Task: estimate the transition-state theory on rev-vdW-DF2//r2SCAN+rVV10 result for the reaction [C6H5O]* + MoO2Cl2 → Cl* + [C6H5O]MoO2Cl* at a full inhibitor layer of phenol (bound by phenol → C6H5O* + ½ H2; 2.6 per nm²) on clean Mo(110) (at a gas pressure of 10 Pa, in a 1.54 nm² simulation cell) (remark: not checked against measurements; from a constrained structure, not a true saddle; the top may be a constrained point on the way into the layer; with estimated vibrations).
Answer: log10 of the surface reaction rate constant relative to the adsorbed state, k in s⁻¹, T = 400 °C 5.0

Q: What does transition-state theory on rev-vdW-DF2//r2SCAN+rVV10 give for the reaction C4H12NSi* + H2 → C4H13NSi + H* at a full inhibitor layer of bis(dimethylamino)dimethylsilane (bound by SiMe2(NMe2)2 + H* → SiC4H12N* + C2H7N; 1.8 per nm²) on a-Al$_{2}$O$_{3}$ with a surface OH coverage of 7.2 per nm² (at a gas pressure of 10 Pa, in a 1.11 nm² simulation cell) (remark: r2SCAN+rVV10 missed its lab check on layers' densities and losses; one patch of a glass that a learned potential made; the slab has a lower form; with estimated vibrations)?
A: The log10 of the surface reaction rate constant relative to the adsorbed state, k in s⁻¹, T = 250 °C is -10.7.

Q: What does transition-state theory on HSE06-D3(BJ)//r2SCAN+rVV10 give for the reaction N-H* + Ru(C6H6)(chd) → N-Ru(C6H6)(chd·H)* (Ru(C6H6)(chd) = (benzene)(1,3-cyclohexadiene)ruthenium) at a full inhibitor layer of acetylacetone (enol) (bound by Hacac + NH2* → C5H7O2* + NH3; 3.4 per nm²), less one molecule per cell, on amorphous Si$_{3}$N$_{4}$ surface with 4.3 NH$_{2}$ nm⁻² and 4.3 NH nm⁻² (at a gas pressure of 10 Pa, in a 1.16 nm² simulation cell) (remark: not checked against measurements; a spectator ligand has slipped on or left its metal; an unconfirmed saddle; its edge-sharing tetrahedra may be unusually reactive; one patch of a glass that a learned potential made; the slab has a lower form; with estimated vibrations)?
A: The log10 of the surface reaction rate constant relative to the adsorbed state, k in s⁻¹, T = 250 °C is -13.6.

Q: What does transition-state theory on optB88-vdW//r2SCAN+rVV10 give for the reaction O-H* + Ru(EtCp)2 → O-Ru(EtCp)* + EtCpH (Ru(EtCp)2 = bis(ethylcyclopentadienyl)ruthenium) at a full inhibitor layer of butanethiol (bound by BuSH + OH* → C4H9S* + H2O; 3.0 per nm²) on m-ZrO$_{2}$($\bar{1}$11) hydroxylated with 4.5 bridging OH nm⁻² (at a gas pressure of 10 Pa, in a 1.33 nm² simulation cell) (remark: not checked against measurements; from a constrained structure, not a true saddle; with estimated vibrations)?
A: The log10 of the surface reaction rate constant relative to the adsorbed state, k in s⁻¹, T = 250 °C is -21.2.

Task: estimate the transition-state theory on rev-vdW-DF2//r2SCAN+rVV10 result for the reaction O-H* + RuO4 → O-RuO3(OH)* on dried amorphous SiO2, with strained, exposed Si and 1.4 free OH per nm² (1.45 nm² cell, gas at 10 Pa) (remark: this method missed its lab check on sticking probabilities; one patch of a glass that a learned potential made; the slab has a lower form; with estimated vibrations).
Answer: log10 of the surface reaction rate constant relative to the adsorbed state, k in s⁻¹, T = 250 °C -0.3

Q: What does transition-state theory on optB88-vdW//r2SCAN+rVV10 give for the reaction [C5H7O2]* + Hf(NEtMe)4 → NEtMe* + [C5H7O2]Hf(NEtMe)3* (Hf(NEtMe)4 = tetrakis(ethylmethylamido)hafnium) at a full inhibitor layer of acetylacetone (enol) (bound by Hacac → C5H7O2* + ½ H2; 2.7 per nm²) on clean Cu(111) (at a gas pressure of 10 Pa, in a 1.48 nm² simulation cell) (remark: not checked against measurements; from a constrained structure, not a true saddle; with estimated vibrations)?
A: The log10 of the surface reaction rate constant relative to the adsorbed state, k in s⁻¹, T = 250 °C is 3.5.

Task: estimate the transition-state theory on rev-vdW-DF2//r2SCAN+rVV10 result for the reaction Hf(NEtMe)4 → Hf(NEtMe)3* + NEtMe* (Hf(NEtMe)4 = tetrakis(ethylmethylamido)hafnium) at a full inhibitor layer of pyridine (bound by pyridine → C5H4N* + ½ H2; 4.7 per nm²), less one molecule per cell, on bare W(110) (1.48 nm² cell, gas at 10 Pa) (remark: not checked against measurements; from a constrained structure, not a true saddle; with estimated vibrations).
Answer: log10 of the surface reaction rate constant relative to the adsorbed state, k in s⁻¹, T = 250 °C -24.7

Q: What does transition-state theory on rev-vdW-DF2//r2SCAN+rVV10 give for the reaction Hf(NMe2)4 → C8H23HfN4* + H* (by C-H scission; Hf(NMe2)4 = tetrakis(dimethylamido)hafnium) at a full inhibitor layer of butylphosphonic acid (bound by BuPO3H2 → PC4H10O3* + ½ H2; 5.7 per nm²) on bare Ru(0001) (1.57 nm² cell, gas at 10 Pa) (remark: not checked against measurements; a surface atom is drawn up, over an unknown barrier; from a constrained structure, not a true saddle; its electronic state is in doubt; the reference layer relaxed to a lower form; with estimated vibrations)?
A: The log10 of the surface reaction rate constant relative to the adsorbed state, k in s⁻¹, T = 250 °C is -76.3.

Q: What does transition-state theory on rev-vdW-DF2//r2SCAN+rVV10 give for the reaction [C4H10N]* + HfCl4 → Cl* + [C4H10N]HfCl3 at a full inhibitor layer of butylamine (bound by BuNH2 + OH* → C4H10N* + H2O; 4.2 per nm²) on amorphous HfO2 with 6.7 OH per nm² (1.19 nm² cell, gas at 10 Pa) (remark: not checked against measurements; one patch of a glass that a learned potential made; with estimated vibrations)?
A: The log10 of the surface reaction rate constant relative to the adsorbed state, k in s⁻¹, T = 250 °C is 6.0.

Task: estimate the transition-state theory on rev-vdW-DF2//r2SCAN+rVV10 result for the reaction InCp → C5H4In* + H* (by C-H scission, on the surface's metal atoms; InCp = (cyclopentadienyl)indium) on bare TiN(100) (1.16 nm² cell, gas at 10 Pa) (remark: this method missed its lab check on sticking probabilities; its electronic state is in doubt; with estimated vibrations).
Answer: log10 of the surface reaction rate constant relative to the adsorbed state, k in s⁻¹, T = 250 °C -2.8

Task: estimate the transition-state theory on rev-vdW-DF2//r2SCAN+rVV10 result for the reaction SiMe2(NMe2)2 → SiMe2(NMe2)* + NMe2* (SiMe2(NMe2)2 = bis(dimethylamino)dimethylsilane) on clean Pt(111) (at a gas pressure of 10 Pa, in a 1.07 nm² simulation cell) (remark: this method missed its lab check on sticking probabilities; its electronic state is in doubt; with estimated vibrations).
Answer: log10 of the surface reaction rate constant relative to the adsorbed state, k in s⁻¹, T = 250 °C 3.4

Q: What does transition-state theory on ωB97M-V//r2SCAN+rVV10 give for the reaction [C6H6N]* + Ru(tmm)(CO)3 → [C6H6N]Ru(tmm)(CO)2* + CO (Ru(tmm)(CO)3 = tricarbonyl(trimethylenemethane)ruthenium) at a full inhibitor layer of aniline (bound by aniline + OH* → C6H6N* + H2O; 3.9 per nm²), less one molecule per cell, on a-Ta$_{2}$O$_{5}$ with a surface OH coverage of 4.7 per nm² (at a gas pressure of 10 Pa, in a 1.27 nm² simulation cell) (remark: not checked against measurements; from a constrained structure, not a true saddle; one patch of a glass that a learned potential made; the slab has a lower form; with estimated vibrations)?
A: The log10 of the surface reaction rate constant relative to the adsorbed state, k in s⁻¹, T = 250 °C is -9.1.

Q: What does transition-state theory on HSE06-D3(BJ)//r2SCAN+rVV10 give for the reaction SnCl4 → SnCl3* + Cl* (opening one of the surface's Si-Si bonds) on H-passivated Si(110) with a single H bonded to every outermost Si atom (at a gas pressure of 10 Pa, in a 1.25 nm² simulation cell) (remark: r2SCAN+rVV10 missed its lab check on sticking probabilities; a lower path may exist; with estimated vibrations)?
A: The log10 of the surface reaction rate constant relative to the adsorbed state, k in s⁻¹, T = 250 °C is -9.1.

Task: estimate the transition-state theory on rev-vdW-DF2//r2SCAN+rVV10 result for the reaction Hf(NMe2)4 → Hf(NMe2)3* + NMe2* (Hf(NMe2)4 = tetrakis(dimethylamido)hafnium) at a full inhibitor layer of bis(dimethylamino)dimethylsilane (bound by SiMe2(NMe2)2 → SiC4H12N* + C2H6N*; 1.3 per nm²) on bare TiSi$_{2}$ (C54) (001) (at a gas pressure of 10 Pa, in a 1.57 nm² simulation cell) (remark: not checked against measurements; the inhibitors move aside, over an unknown barrier; the slab has a lower form; with estimated vibrations).
Answer: log10 of the surface reaction rate constant relative to the adsorbed state, k in s⁻¹, T = 250 °C -22.6

Q: What does transition-state theory on rev-vdW-DF2//r2SCAN+rVV10 give for the reaction [C4H12NSi]* + Ru(tmm)(CO)3 → [C4H12NSi]Ru(tmm)(CO)2* + CO (Ru(tmm)(CO)3 = tricarbonyl(trimethylenemethane)ruthenium) at a full inhibitor layer of bis(dimethylamino)dimethylsilane (bound by SiMe2(NMe2)2 + H* → SiC4H12N* + C2H7N; 2.0 per nm²), less one molecule per cell, on a-TiO$_{2}$ with a surface OH coverage of 4.1 per nm² (at a gas pressure of 10 Pa, in a 1.46 nm² simulation cell) (remark: not checked against measurements; an unconfirmed saddle; one patch of a glass that a learned potential made; with estimated vibrations)?
A: The log10 of the surface reaction rate constant relative to the adsorbed state, k in s⁻¹, T = 250 °C is -7.9.